First-principles data

| formula | space group | system | functional | magnetic moment per atom [μ_B/atom] |
|---|---|---|---|---|
| PtNi7 | Cmmm | +2.4% biaxial strain in the (001) plane, other dimensions held | DFT-PBEsol | 0.6 |
| VPt4SSe9 | P3m1 | - | MS1 | 0.1 |
| LiSc2OsO6 | P21/c | - | DFT-PBEsol | 0.3 |
| MgCdCo2O4 | Cmmm | - | vdW-DF-cx | 0.7 |